First-principles data

Task: estimate the HSE result for a substitutional Al impurity at the Ga site in Ga2Rh2Ge (space group P-3m1) (sublattice concentration 1/12).
Answer: average DOS within approximately ±0.4 eV of the Fermi level 0.366 states/eV per atom

Q: What does GGA-PBEsol give for Cu4Ti3Ge2 (space group P31m)?
A: The average DOS within approximately ±0.4 eV of the Fermi level is 0.531 states/eV per atom.

Q: What does HSE give for a neutral vacancy on the Sn sublattice in SnGa2Y5 (space group Fmmm) (calculated in a cell of 32 atoms)?
A: The average DOS within approximately ±0.4 eV of the Fermi level is 0.743 states/eV per atom.

Q: What does OFR2 give for Co4PtCu3O8 (space group R-3m) (remark: doubtful)?
A: The average DOS within approximately ±0.4 eV of the Fermi level is 0.293 states/eV per atom.

Q: What does OFR2 give for La2RhCo3As4 (space group P-4m2)?
A: The average DOS within approximately ±0.4 eV of the Fermi level is 0.581 states/eV per atom, the electron spin polarization in an energy window around EF is 7.05 % and the largest atomic spin magnetic moment is 0.864 μ_B.

Q: What does BEEF-vdW give for neutral antisite Ca on the Ba sublattice (next to 2 Ba, 8 Ca and 4 Sr) in Ca5Sr2Ba5 (space group C2/m) (calculated in a cell of 36 atoms)?
A: The average DOS within approximately ±0.4 eV of the Fermi level is 1.491 states/eV per atom.

Task: estimate the r2SCAN+SOC result for Ge substituting for Si in Hf4SiN2 (space group Cmcm) (1 in 4).
Answer: average DOS within approximately ±0.4 eV of the Fermi level 0.346 states/eV per atom

Q: What does OFR2 give for AuPtBaAs2 (space group Cmme)?
A: The average DOS within approximately ±0.4 eV of the Fermi level is 0.309 states/eV per atom.

Q: What does SG4 give for Hf3O (space group P6322)?
A: The average DOS within approximately ±0.4 eV of the Fermi level is 0.561 states/eV per atom.

Q: What does HISS give for a neutral vacancy on the O sublattice (3-fold site) in Cu2BaO3 (space group Cmmm) (calculated in a cell of 36 atoms)?
A: The average DOS within approximately ±0.4 eV of the Fermi level is 0.159 states/eV per atom.

Q: What does GGA-PBEsol give for AlCu2AuS4 (space group I-42m)?
A: The average DOS within approximately ±0.4 eV of the Fermi level is 0.584 states/eV per atom.

Q: What does GGA-PBEsol give for P substituting for Bi (site 2 of 2) in Pd3Bi (space group Pmma) (1 in 8)?
A: The average DOS within approximately ±0.4 eV of the Fermi level is 0.537 states/eV per atom.

Q: What does GGA-PBEsol give for a substitutional Sb impurity at the Ir site (site 1 of 2) in Ir2Si (space group Pnma) (sublattice concentration 1/16)?
A: The average DOS within approximately ±0.4 eV of the Fermi level is 0.480 states/eV per atom.

Task: estimate the GFN1-xTB (tight binding) result for GeSi6C (space group Pmm2).
Answer: average DOS within approximately ±0.4 eV of the Fermi level 0.106 states/eV per atom

Q: What does r²SCAN give for a substitutional Mo impurity at the Zr site (site 2 of 4) in Zr3CN2 (space group P-6m2) (16.7% Mo-doped)?
A: The average DOS within approximately ±0.4 eV of the Fermi level is 0.337 states/eV per atom.

Task: estimate the r2SCAN+SOC result for a substitutional Sb impurity at the Pt site in AgPt2Se4 (space group I41/amd) (sublattice concentration 1/8).
Answer: average DOS within approximately ±0.4 eV of the Fermi level 0.468 states/eV per atom

Q: What does r²SCAN give for Bi on a lattice site in bcc tungsten (sublattice concentration 1/32)?
A: The average DOS within approximately ±0.4 eV of the Fermi level is 0.446 states/eV per atom.

Q: What does HSE give for a neutral Zr-on-Se antisite (4-fold site) in ScZr4Se8 (space group R-3m) (26-atom cell)?
A: The average DOS within approximately ±0.4 eV of the Fermi level is 0.352 states/eV per atom.

Task: estimate the BLYP result for a neutral vacancy on the Al sublattice in Al3RhCa2 (space group R-3m) (calculated in a cell of 24 atoms).
Answer: average DOS within approximately ±0.4 eV of the Fermi level 0.548 states/eV per atom

Q: What does r2SCAN+D3(BJ) give for a neutral Se vacancy (site 1 of 4) in TiSn2TaSe8 (space group C2/m) (24-atom cell)?
A: The average DOS within approximately ±0.4 eV of the Fermi level is 0.357 states/eV per atom.

Q: What does r²SCAN give for InAu2Y2 (space group P4/mbm)?
A: The average DOS within approximately ±0.4 eV of the Fermi level is 0.550 states/eV per atom.

Task: estimate the r2SCAN-L result for In4N2PSb (space group Amm2).
Answer: average DOS within approximately ±0.4 eV of the Fermi level 0.174 states/eV per atom

Q: What does HSE give for a neutral vacancy on the Si sublattice (next to 5 Si, 3 Ti and 2 W) in WTi3Si8 (space group C222) (calculated in a cell of 24 atoms)?
A: The average DOS within approximately ±0.4 eV of the Fermi level is 0.307 states/eV per atom.

Q: What does r²SCAN give for CaBa5 (space group P-62m)?
A: The average DOS within approximately ±0.4 eV of the Fermi level is 1.667 states/eV per atom, the C11 is 11.68 GPa, the C12 is 11.29 GPa, the C13 is 1.49 GPa, the C33 is 21.99 GPa and the C44 is 3.61 GPa.